Calculated properties

ScNbOSe₃ (P1̄, triclinic) / r2SCAN+rVV10 (remark: the magnetic order is undecided) / net magnetization: 0.10 μB/atom
niobium oxide (Nb₅O₇) (P4/mmm, tetragonal) / r²SCAN / net magnetization: 0.00 μB/atom
aluminum carbide (Al₃C₂) (P3̄, trigonal) / r²SCAN / net magnetization: 0.00 μB/atom
AgCu₂SbO₄ (Amm2, orthorhombic) / r2SCAN+rVV10 / net magnetization: 0.00 μB/atom
YSc3O6 (R3) / r²SCAN / net magnetization: 0.00 μB/atom
Bi2PdO4 (P21/c) / r2SCAN+rVV10 / net magnetization: 0.00 μB/atom
lead zirconium oxide (Pb₃ZrO₅) (Pca2₁, orthorhombic) / r2SCAN+rVV10 / net magnetization: 0.00 μB/atom
aluminum bismuth antimonide (Al₂BiSb) (P4̄m2, tetragonal) / r2SCAN+rVV10 / net magnetization: 0.00 μB/atom
cobalt iridium oxide (CoIr₂O₄) (Fd3̄m, cubic) / r2SCAN+U / net magnetization: 0.00 μB/atom
manganese vanadium oxide (MnV₃O₆) (P1, triclinic) / r2SCAN+U / net magnetization: 0.00 μB/atom
BaAl₂O₃(TeO₃) (P1, triclinic) / r²SCAN / net magnetization: 0.00 μB/atom
beryllium aluminum oxide (BeAl₂O₄) (Fd3̄m, cubic) / r²SCAN / net magnetization: 0.00 μB/atom